formula & case & method & proportion of C 2p character in the vertically ionised molecular orbital [%] & proportion of Si 3p character in the vertically ionised molecular orbital [%] & proportion of H 1s character in the vertically ionised molecular orbital [%] & proportion of B 2p character in the vertically ionised molecular orbital [%] & RMS radius of the vertically ionized orbital [Å] \\
\hline
gaseous BMe2(CH2SiMe3) & name: dimethyl(trimethylsilylmethyl)borane & ωB97M-V//ωB97X-D3(BJ) & 68 & 10 & 9 & 8 & 2.1 \\